As2 Se3 (C2/m), Cr interstitial defect
functional: DD-RSH-CAM
remark: this charge state isn't settled
dNN(Cr–Se) at q = +2: 2.60 angstrom
dNN(Cr–As) at q = 0: 2.49 angstrom

Cr_Mo in free-standing monolayer 2H-MoSe2
functional: HSE06
remark: such sites, shapes and spins missed their lab check
minimum Cr–Se distance for defect charge +1: 2.46 angstrom
Bader charge on Cr (q = +1): 1.07 e
minimum Cr–Se distance for defect charge 0: 2.47 angstrom
Bader charge on Cr (q = 0): 1.07 e
minimum Cr–Se distance for defect charge -1: 2.44 angstrom
Bader charge on Cr (q = -1): 1.10 e